{"formula": "MgBeAlNbN4", "sg": "Pc", "xc": "r²SCAN", "shear modulus [GPa]": 82, "Young's modulus [GPa]": 212}
{"formula": "NiZrWN4", "sg": "Pnma", "xc": "r²SCAN", "volume [Å³ per atom]": 12.4}
{"formula": "Li7Mn20O40", "sg": "Cm", "xc": "r2SCAN+U", "remark": "the magnetic order is undecided", "largest atomic moment [μB]": 3.86, "magnetisation [T]": 0.99, "lead of parallel spins over the best other order [meV per magnetic atom]": -2}
{"formula": "ZrNiSi", "sg": "Pnma", "xc": "r²SCAN", "magnetic moment [μB per atom]": 0.00}
{"formula": "Ti2Cr2AlC3", "sg": "P63/mmc", "xc": "GGA-PBEsol", "volume [Å³ per atom]": 10.4}
{"formula": "Tl2Sn2TaO5", "sg": "Cmmm", "xc": "r²SCAN", "volume [Å³ per atom]": 21.0}
{"formula": "Al(H2PO4)3", "sg": "R3c", "xc": "HSE06", "calculated band gap [eV]": 7.58}
{"formula": "MnFeAl", "sg": "I4mm", "xc": "r²SCAN", "volume [Å³ per atom]": 13.3}